DFT results

With r2SCAN+rVV10, we obtain for an adsorbed Ru monomer on a pseudomorphic Ag double layer on W(110) (remark: not checked against measurements; the adatom is partly embedded, or the surface buckles under it; probably depends on the cell's size; the added element's arrangement is assumed) a hopping barrier along the easiest diffusion direction of 0.340 eV.